Computed values

Q: What does ωB97X-V give for the WH2(O)F2 + SiH4 → WH3(O)F + SiH3F ligand-exchange transition state in the gas phase (along the singlet reaction coordinate)?
A: The W-F distance (breaking bond) is 2.11 Å, the W-F Mayer bond order (breaking bond) is 0.40, the Si-H distance (breaking bond) is 1.70 Å, the Si-H Mayer bond order (breaking bond) is 0.44, the W-H distance (forming bond) is 1.81 Å and the W-H Mayer bond order (forming bond) is 0.51.

Task: estimate the ωB97X-D3(BJ) result for the product complex for the gas-phase ligand-exchange reaction WOF4 + Al(C2H5)3 → WO(C2H5)F3 + Al(C2H5)2F (S = 0).
Answer: W-F distance (bond that the reaction breaks) 2.21 Å, W-F Mayer bond order (bond that the reaction breaks) 0.31, Al-C distance (bond that the reaction breaks) 3.45 Å, Al-C Mayer bond order (bond that the reaction breaks) 0.00, W-C distance (bond that the reaction forms) 2.12 Å and W-C Mayer bond order (bond that the reaction forms) 1.12

Q: What does ωB97X-D3(BJ) give for the product-side complex on the gas-phase silylation pathway from WOF4 + Si2Cl6 to WO(SiCl3)F3 + SiCl3F (S = 0)?
A: The W-F distance (bond that the reaction breaks) is 2.56 Å, the W-F Mayer bond order (bond that the reaction breaks) is 0.09, the Si-Si distance (bond that the reaction breaks) is 4.30 Å, the Si-Si Mayer bond order (bond that the reaction breaks) is 0.00, the W-Si distance (bond that the reaction forms) is 2.60 Å and the W-Si Mayer bond order (bond that the reaction forms) is 0.85.